SrCa5O6 (C2/m), -0.5% biaxial strain in the (001) plane / PBEsol (remark: without LO-TO splitting) / highest zone-center phonon: 473 cm⁻¹
PTaO4 (Cm) / PBEsol (remark: without LO-TO splitting) / highest zone-center phonon: 881 cm⁻¹
K2NiF4-type C2S (I4/mmm), strained +1.5% in shear between [001] and [100] / HSE06 (remark: without LO-TO splitting) / highest zone-center phonon: 741 cm⁻¹
orthorhombic SrYAuS3 (Cmcm) / PBEsol (remark: without LO-TO splitting) / highest zone-center phonon: 304 cm⁻¹
tetragonal NaZn2GaO4 (I-42m), (110)-plane biaxial strain: -1% / PBEsol (remark: without LO-TO splitting) / highest zone-center phonon: 636 cm⁻¹
trigonal Fe2CoIr6 (P-31m) / r2SCAN (remark: doubtful; without LO-TO splitting) / highest zone-center phonon: 288 cm⁻¹
monoclinic In2Ga2AsSb3 (Cm), under an applied pressure of 3 GPa / PET-MAD-S 1.6 (machine-learned potential) (remark: without LO-TO splitting) / highest zone-center phonon: 254 cm⁻¹
hexagonal ZrNi2Cu3 (P6/mmm) / PBEsol (remark: without LO-TO splitting) / highest zone-center phonon: 370 cm⁻¹